First-principles data

- In-Ga-Zn oxide (amorphous, 4:1:1 metal atomic ratio), O atom (bonded to 3 In; 3.54 Å from the defect) at interstitial H (charge +1; as a hydroxyl; nearest metals In at 2.5 Å, Zn at 2.5 Å, In at 2.6 Å, In at 2.8 Å and In at 3.0 Å): LAK on r²SCAN geometries (remark: such values missed their lab check; a learned potential made the glass) ¹⁷O NMR quadrupolar coupling parameter C_Q 5.17 MHz
- O2 adsorbed on bare monoclinic WO3(001), coverage 0.92 per nm², intact: r²SCAN+rVV10 deformation energy of the surface 0.01 eV, distortion energy of the adsorbate, E_dist,ads 0.00 eV, interaction energy between the deformed adsorbate and the deformed surface -0.30 eV, adsorption energy contribution from nonlocal vdW correlation -0.14 eV, adsorption ΔZPE 0.03 eV, highest harmonic ν̃ of the adsorbate 1613 cm-1
- Si–N bond cleavage in Si(NH2)(OH)2-NH2 (a silicon nitride cluster model) by HF2⁻ with NH4⁺ in aqueous solution, 3 additional explicit water molecules, 1 M preassociated etchant, associative pathway: r²SCAN-D4/SMD//B3LYP-D4 (remark: this method missed its lab check; ωB97M-V's Si-N barriers are far below those from measured etch rates) overall free-energy barrier ΔG‡ (25 °C, largest climb from the reactants or any earlier minimum) 22.4 kJ/mol, log10 of the per-bond transition state theory rate in s⁻¹ at 25 °C with 1 M preformed etchant complex 8.9
- gas-phase exchange reaction Ta(N(CH3)2)5 + SiH2Cl2 → Ta(N(CH3)2)4Cl + SiH2ClN(CH3)2: r²SCAN-D4//ωB97X-D3(BJ) (remark: not checked against measurements) relative enthalpy ΔH of the singlet TS in step 1 of 2 at 298 K (separated reactants as zero) 14.6 kJ/mol
- GaAs, As-on-Ga antisite defect neighboring B substituting for Ga, charge 0, Cs symmetry, local vibrational mode: the highest of 3: r2SCAN meta-GGA ¹¹B→¹⁰B isotope shift of the harmonic frequency for the defect's B atom 23.7 cm-1
- bcc W Σ9 (221)[1-10] symmetrical tilt grain boundary containing Cl, solute in place of W, solute density per area 1.11 nm⁻²: PBEsol + Landauer transport (remark: the same calculation in r2SCAN missed its lab check on pure metals' clean boundaries; may not be converged) change in specific resistance relative to the clean grain boundary 0.13 fΩ m², ASR (area-specific resistance) 1.80 fΩ m², R̄ 62.3 %, Landauer conductance per unit cross-sectional area 0.3454 ×10¹⁵ S/m²
- InGaZnO4 (P2/m), Al substituting for Ga neighboring the F interstitial, ordered cations, spin moment of 2 μB in the +1 charge state and 1 μB in the 0 charge state: DD-r²SCAN (remark: the same atoms are lower as another defect) mass-weighted lattice relaxation ΔQ between the +1 and 0 charge states 3.64 amu^½ Å, largest atom displacement on changing charge state, +1/0 0.26 angstrom
- the reaction Ru(C2H5)Cp(CO)2* + O* → Ru(C2H4)Cp(CO)2* + OH* on Ru(0001) precovered with 5.0 O per nm², 1.59 nm² cell: harmonic transition-state theory on optB88-vdW//rev-vdW-DF2 (remark: the same calculation in rev-vdW-DF2 missed its lab check on clean surfaces' barriers; may be too fast, as any rise to the separated fragments isn't counted) base-10 logarithm of the per-site forward rate constant in s⁻¹ at 200 °C and unit coverages -5.3, base-10 logarithm of the per-site forward rate constant in s⁻¹ at 300 °C and unit coverages -2.3, base-10 logarithm of the per-site forward rate constant in s⁻¹ at 400 °C and unit coverages -0.2
- amorphous In-Zn oxide (In:Zn = 2:1), O atom (neighbours Zn at 2.05 Å (which has 5 O), In at 2.07 Å (5 O), In at 2.20 Å (5 O), In at 2.38 Å (6 O); 3.78 Å from the defect) at an O vacancy (charge 0; the missing O was bonded to 3 In and 1 Zn; nearest metals Zn at 1.8 Å, In at 1.8 Å, In at 2.5 Å, In at 2.7 Å and Zn at 3.8 Å): LAK with a full core hole on r²SCAN geometries (remark: such values missed their lab check; a learned potential made the glass) oxygen K-edge absorption threshold shift ΔE relative to the same atom in the absence of the defect -0.54 eV, defect-induced shift of the same atom's O K-edge absorption centroid -0.23 eV
- In-Ga-Zn oxide (amorphous, 3:1:1 metal atomic ratio), O atom (bonded to 4 In; 3.22 Å from the defect) at interstitial H (charge -1; as a hydroxyl; nearest metals Zn at 2.5 Å, Ga at 2.7 Å, In at 2.7 Å, Zn at 2.7 Å and In at 2.9 Å): r2SCAN meta-GGA (remark: not checked against measurements; a learned potential made the glass; it may ionize in a larger cell; metals trap two of the electrons, and in HSE06 such forms are almost never as stable as charge +1; without the cell's charged background, about 0.2 eV higher per unit of positive charge; with the core hole its sign may differ) initial-state ΔBE(O 1s) vs. the O mean in the defect-free film -0.17 eV, ΔEB(O 1s, initial state) with respect to the same site in the defect-free cell -0.29 eV
- reaction CO* → C* + O* on Ru/Si-terminated CsCl-type RuSi(110) precovered with 6.2 CO per nm², surface cell area 0.97 nm²: r²SCAN+rVV10//rev-vdW-DF2 (remark: the same calculation in rev-vdW-DF2 missed its lab check on clean surfaces' barriers; the surface itself rearranges) forward activation barrier from the adsorbed reactant 2.31 eV, reverse activation energy relative to the separately adsorbed products 2.16 eV, energy of the activated complex relative to the reactant in the gas phase 0.76 eV, ETS(covered) − ETS(clean), both relative to the gas phase -0.23 eV
- Si, Pt interstitial, total spin moment of 1 μB in the +1 charge state and 0 μB in the 0 charge state: HISS (remark: such values missed their lab check) vertical luminescence energy for conduction-band electron capture, initial defect charge +1 1.09 eV, vertical absorption energy for exciting a valence band electron to the defect at charge +1 0.33 eV